DFT results

crystal  space group  system  functional  E_vac − E_CBM [eV]
Li4Al3Ge3O12Br sodalite(110)  -  half a layer of AlGe termination above 2 O, from the bulk band edges  HSE06  2.5
tetragonal Sr3Ti2O5F4(101)  No. 139  F termination above TiO, from the bulk band edges  r²SCAN  4.7
tetragonal ordered BeTe0.6Se0.4(1110)  No. 119  Be5Te3Se2 termination above Be5Te3Se2, from the bulk band edges  HSE06  3.1
YCrWO6  Pna21  (001) surface, ending in half a plane of YO2 over O, from the bulk band edges  r²SCAN+U  3.3